| Compound | Case | Method | Remark | ¹⁷O quadrupolar coupling constant C_Q [MHz] |
|---|---|---|---|---|
| amorphous indium gallium oxide with an atomic In:Ga ratio of 1:1 | O atom (bonded to 3 In and 1 Ga at 1.87 to 2.41 Å), pristine, quenched model 1 | r²SCAN with semicore states | such values missed their lab check; a learned potential made the glass | -2.12 |
| amorphous InGaZnO4 of low density (5.24 g/cm³) | O atom (bonded to 2 Ga and 1 Zn; 2.80 Å from the defect) at an O vacancy (charge +2; the missing O was bonded to 2 In and 1 Zn; nearest metals In at 2.0 Å, In at 2.1 Å, Zn at 2.3 Å, Ga at 3.1 Å and Zn at 3.2 Å) | LAK on r²SCAN geometries | such values missed their lab check; a learned potential made the glass; includes a lasting rearrangement of the glass; the sign means little, as η is near 1 | -2.73 |
| amorphous In-Zn oxide (In:Zn = 2:1) | O atom (bonded to 2 In and 1 Zn; 3.08 Å from the defect) at an O vacancy (charge 0; the missing O was bonded to 3 In; nearest metals In at 1.6 Å, In at 2.0 Å, In at 2.3 Å, In at 3.6 Å and In at 3.6 Å) | HSE06 on r²SCAN geometries | such values missed their lab check; a learned potential made the glass; it may ionize in a larger cell | 4.68 |
| amorphous oxide with a metal composition of In:Ga:Zn = 3:1:2 | O atom (bonded to 2 In and 1 Zn at 1.91 to 2.12 Å), pristine, quenched model 3 | r²SCAN with semicore states | such values missed their lab check; a learned potential made the glass; the sign means little, as η is near 1 | 3.04 |
| amorphous oxide with a metal composition of In:Ga:Zn = 2:2:1 | O atom (bonded to 1 In, 1 Ga and 1 Zn at 1.88 to 2.06 Å), pristine, quenched model 4 | LAK on r²SCAN geometries | such values missed their lab check; a learned potential made the glass | 4.40 |
| amorphous indium zinc oxide with an atomic In:Zn ratio of 1:1 | O atom (bonded to 2 In and 2 Zn; 2.57 Å from the defect) at an O vacancy holding one H (charge -1; as H on metal; the missing O was bonded to 1 In and 3 Zn; nearest metals Zn at 1.8 Å, Zn at 2.1 Å, In at 2.2 Å, Zn at 2.4 Å and Zn at 3.3 Å) | HSE06 on r²SCAN geometries | such values missed their lab check; a learned potential made the glass; it may ionize in a larger cell; metals trap two of the electrons, and in HSE06 such forms are almost never as stable as charge +1 | 1.85 |
| amorphous indium zinc oxide with an atomic In:Zn ratio of 1:3 | O atom (bonded to 1 In and 3 Zn; 3.08 Å from the defect) at an O vacancy holding one H (charge +1; as H on metal; the missing O was bonded to 2 In and 2 Zn; nearest metals Zn at 1.8 Å, In at 2.2 Å, In at 2.4 Å, Zn at 2.6 Å and Zn at 3.0 Å) | LAK on r²SCAN geometries | such values missed their lab check; a learned potential made the glass | 2.32 |
| amorphous oxide with a metal composition of In:Ga:Zn = 10:1:1 | O atom (bonded to 3 In; 3.95 Å from the defect) at interstitial H (charge -1; as a hydroxyl; nearest metals In at 2.6 Å, Ga at 2.7 Å, In at 2.7 Å, In at 2.7 Å and In at 2.8 Å) | LAK on r²SCAN geometries | such values missed their lab check; a learned potential made the glass; it may ionize in a larger cell; metals trap two of the electrons, and in HSE06 such forms are almost never as stable as charge +1 | 5.40 |